- ScSCl (Pmmn): optPBE-vdW formation enthalpy -2.24 eV/atom
- indium vanadate-V: r²SCAN shortest In–neighbor distance in the first coordination shell 2.086 Å, longest In bond length in the first coordination shell 2.295 Å
- Al4Zr2C5 (R-3m, rhombohedral), ε_[1-100] = +1.5%, uniaxial: SevenNet-0 (machine-learned potential) total energy per atom referenced to zero strain 2.272 meV atom⁻¹, stress along the uniaxial loading direction (positive for tension) 3.998 GPa
- RbIF (I4/mmm, tetragonal): HSE formation enthalpy -1.85 eV/atom
- Hf6GeAs2 (P-62m, hexagonal), ordered P-62m structure with 42% unlike-atom pairs: PET-MAD-S 1.6 (machine-learned potential) formation enthalpy -0.78 eV/atom
- Mg3Au4Al (I4/mmm): PET-MAD-S 1.6 (machine-learned potential) elastic stiffness coefficient c44 47.95 GPa, VRH Poisson's ratio 0.360, longitudinal sound velocity v_l (polycrystalline) 3.489 km/s, shear sound speed (polycrystalline) 1.632 km/s, θ_D^el 212.2 K
- AlAgF6 (R-3), -3% uniaxial strain along [0001]: r2SCAN+D3(BJ) calculated bandgap 0.00 eV
- Mg2PdAl (P4/mmm): MACE-MPA-0 (machine-learned potential) average volume per atom 17.3 Å³/atom
- Ba5Bi2OSe (P4/mmm, tetragonal): SevenNet-0+D3(BJ) (machine-learned potential) formation enthalpy -1.60 eV/atom
- Ga3AlBSb5 (R3m, rhombohedral), +3% isotropic strain within the (0001) plane: HSE calculated bandgap 0.00 eV
- iron(III) telluride (Fe2Te3) (R-3, rhombohedral): GGA-PBEsol density of states within about 0.2 eV of the Fermi energy 0.915 states/eV per atom, spin polarization ratio near the Fermi energy -14.96 %, maximum local spin moment 2.131 μ_B
- Hf2Ni12Si7 (P-3, trigonal): MACE-MPA-0 (machine-learned potential) elastic stiffness coefficient c44 86.85 GPa, VRH Poisson's ratio 0.326, longitudinal sound velocity v_l (polycrystalline) 5.564 km/s, shear sound speed (polycrystalline) 2.829 km/s, θ_D^el 407.2 K
- HfTiAg (P4/nmm): WC (remark: doubtful: it includes the strain energy of another functional's geometry) ΔE (vs. I4mm phase) 82.08 meV atom⁻¹
- KHgBr3 (Pm-3m, cubic): PET-MAD-S 1.6 (machine-learned potential) lowest Γ-point phonon frequency excluding acoustic modes (imaginary reported as negative) 12.43 cm^-1
- C2H7ClN4O4S (P-1, triclinic): mBJ calculated bandgap 4.62 eV
- Al5N2P2As (I-4m2, tetragonal): PET-OMat-S (machine-learned potential) bulk modulus B 104 GPa
- Na2SrSe2 (P-3m1), +2% biaxial strain in the (11-20) plane: PBEsol+D3(BJ) directional harmonic mean hole mass ⟨1/m_h*⟩⁻¹ 0.587 m_e, total energy per atom referenced to zero strain 4.070 meV atom⁻¹, average in-plane stress (tensile positive) 1.281 GPa
- In2Ga3As2Bi3 (Imm2, orthorhombic), -1.5% isotropic strain within the (001) plane: DFT-LDA density of states within about 0.2 eV of the Fermi energy 0.112 states/eV per atom
- BaBi2 (C2/m, monoclinic): r²SCAN mass density 7.660 g/cc, avg. NN distance r_NN 3.292 Å, unit-cell edge length a 12.93 Å, lattice parameter b 5.267 Å, lattice constant c 7.175 Å, lattice angle β of the conventional cell 99.73 °
- HfInTe2 (R-3m, rhombohedral): PET-OMat-S (machine-learned potential) (remark: without LO-TO splitting) highest optical phonon frequency at Γ 191 cm^-1
- BaPbGe2O6 (Fm-3m, cubic): WC average volume per atom 11.7 Å³/atom
- Fe3Sn2 (R-3m, rhombohedral), (0001)-plane biaxial strain: +3%, cell clamped out of plane: GGA-PBEsol avg. NN distance r_NN 2.596 Å, shortest Fe–neighbor distance in the first coordination shell 2.523 Å, longest Fe bond length in the first coordination shell 2.882 Å
- Cd3HgSSe3 (P3m1, trigonal): WC formation enthalpy -0.47 eV/atom
- TaNb2WC4 (R-3m, rhombohedral), ordered R-3m structure with 20% unlike-atom pairs: r2SCAN+D3(BJ) average volume per atom 10.9 Å³/atom